Computed values

| compound | space group | case | method | remark | result |
|---|---|---|---|---|---|
| indium gallium zinc oxide InGaZnO₄ | P2/m, no. 10 | Se atom occupying an O lattice site (Se(O)), Ga and Zn ordered in rows, charge +3, spin 1/2, on the O site with 1 Ga and 3 In at a mean 2.15 Å, about C1 symmetry, nucleus: In with 5 O at 2.08 to 2.25 Å and 1 Se at 2.89 Å, 2.89 Å from the atom with the most spin | HSE06 | this charge is never the stable one | CQ(¹¹⁵In) 209 MHz; asymmetry parameter η 0.48; spin-up minus spin-down electron count in the atom's Voronoi cell 0.009 electrons; atomic s spin population ρs (PAW sphere) 0.001 electrons; l = 1 component of the spin population in the atom's PAW sphere 0.001 electrons; d-orbital spin population in the atom's PAW sphere 0.001 electrons |
| initially bare α-quartz SiO2(0001), closed by siloxane bridges, after adsorbing 7.0 HBr per nm² | - | reaction HBr(g) → HBr(surface, split or whole), 1.44 nm² cell | r²SCAN+rVV10 | not checked against measurements; a rebuilt layer, which a real surface needn't reach | average ΔE of reaction over the coverage range from zero to the present coverage -0.50 eV; avg. reaction energy, initial coverage 4.9 nm⁻², final coverage as stated 0.05 eV |